hydroxyl-terminated wurtzite ZnO(0001) with bridging OH at a surface density of 5.6 nm⁻², surface Zn atom (bonded to 4 O, and to F of the adsorbate; 1.1 Å below the adsorbate-free surface's top heavy atom) beside reacted ClF3 (split into ClF2 (on O and Zn) and F (on Zn)), at a coverage of 0.92/nm²; r²SCAN ΔSCF on r²SCAN+rVV10 geometries (remark: its lab check passed, but had no case like this; the slab has an unscreened polarization field; the slab's own field lowers the top's lines by roughly 0.2 eV against the substrate's; its calibration, in a metal, may not carry over; other products may be lower); BE(Zn 2p3/2) relative to E$_{vac}$ of the surface prior to adsorption (single-line experimental calibration) 1024.29 eV
α-cristobalite SiO2(101) with 4.9 single silanols per nm², Zn atom (in CH3O3Zn; bonded to 2 O, and to 2 O of the surface) of the adsorbed product of the step O-ZnMe* + O3 → O-Zn(OOOMe)* (earlier: ZnMe2 binds at O-H and loses Me as CH4), coverage 0.61 per nm²; HSE06 ΔSCF on r²SCAN+rVV10 geometries (remark: its lab check passed, but had no case like this; its calibration, in a metal, may not carry over; the product may have lower forms); BE(Zn 2p3/2) relative to E$_{vac}$ of the surface prior to adsorption (single-line experimental calibration) 1028.37 eV
Cu$_2$O(111) (clean surface), Zn atom (in C2H5Zn; bonded to C, and to 2 O and Cu of the surface) of reacted ZnEt2 (split into C2H5Zn (on Cu and O) and C2H5O (with O from the slab, with no bond to the surface)), at a coverage of 0.81/nm²; r²SCAN ΔSCF on r²SCAN+rVV10 geometries (remark: its lab check passed, but had no case like this; another termination may be more stable; the surface is metastable, as it has a lower form; includes a rearrangement of the slab; its calibration, in a metal, may not carry over; other products may be lower); BE(Zn 2p3/2) relative to E$_{vac}$ of the surface prior to adsorption (single-line experimental calibration) 1026.99 eV
HfO$_2$($\bar{1}$11) (monoclinic, hydroxylated, 2.3 terminal OH nm⁻² + 2.3 bridging OH nm⁻²), Zn atom (in HOZn; bonded to O, and to 2 O of the surface) of the adsorbed product of the step O-ZnEt* + H2O → O-Zn(OH)* + C2H6 (earlier: ZnEt2 binds at O-H and loses Et as C2H6), at a coverage of 0.76/nm²; PBEsol ΔSCF on r²SCAN+rVV10 geometries (remark: its lab check passed, but had no case like this; its calibration, in a metal, may not carry over; the product may have lower forms); BE(Zn 2p3/2) relative to E$_{vac}$ of the surface prior to adsorption (single-line experimental calibration) 1027.40 eV
bare zinc-blende ZnS(110), surface Zn atom (bonded to 3 S, and to Br of the adsorbate; 0.1 Å below the adsorbate-free surface's top heavy atom) beside reacted HBr (split into Br (on Zn) and H (on S)), coverage 0.82 per nm²; PBEsol ΔSCF on r²SCAN+rVV10 geometries (remark: its lab check passed, but had no case like this; its calibration, in a metal, may not carry over; other products may be lower); BE(Zn 2p3/2) relative to E$_{vac}$ of the surface prior to adsorption (single-line experimental calibration) 1026.77 eV